{"compound": "TiAg₂In", "space_group": "F4̄3m, #216", "method": "r2SCAN meta-GGA", "energy of formation [eV/atom]": 0.02}
{"compound": "Hf₂TiO₆", "space_group": "P3̄m1, #164", "method": "rVV10", "volume [Å³/atom]": 13.4}
{"compound": "ZnCuP", "space_group": "P-62m", "method": "DFT-LDA", "volume [Å³/atom]": 13.4}
{"compound": "Cd₂HgS₂Te", "space_group": "P3m1, #156", "method": "DFT (PBEsol)", "volume [Å³/atom]": 27.8}
{"compound": "AgInBr₄", "space_group": "I4̄, #82", "system": "at p = 3 GPa", "method": "HSE06 hybrid DFT", "calculated band gap [eV]": 3.23}
{"compound": "ordered BaTe₀.₂₅Se₀.₇₅", "space_group": "R3̄m, #166", "method": "r2SCAN meta-GGA", "energy of formation [eV/atom]": -2.31}
{"compound": "rocksalt InSe", "method": "PET-OMAD-S (machine-learned potential)", "volume [Å³/atom]": 24.5}
{"compound": "KGdTe₂", "space_group": "R3̄m, #166", "system": "-0.8% uniaxial strain parallel to [0001]", "method": "DFT (PBEsol)", "largest spin moment on one atom [μB]": 6.954, "energy relative to the unstrained cell [meV/atom]": 0.242, "uniaxial stress, positive in tension [GPa]": -0.277}
{"compound": "c-BAs", "method": "HSE06 hybrid DFT", "lattice constant a [Å]": 4.772, "density [g/cm³]": 5.242, "mean distance to the nearest neighbour [Å]": 2.066, "shortest distance from As to its first shell of neighbours [Å]": 2.066, "longest distance from As to its first shell of neighbours [Å]": 2.066, "expt.": "a = 4.777 Å, density = 5.22 g/cm³ (zincblende, 300 K)"}
{"compound": "Pb₃PtS₇Te", "space_group": "R3m, #160", "method": "HSE06 hybrid DFT", "calculated smallest direct gap [eV]": 0.995}
{"compound": "BiSbSTe2", "space_group": "Cm", "system": "+2% uniaxial strain along [010]", "method": "rVV10", "remark": "without LO-TO splitting", "top optical phonon [cm-1]": 197}
{"compound": "CuGeAs₂", "space_group": "I4̄2d, #122", "method": "HISS", "volume [Å³/atom]": 21.1}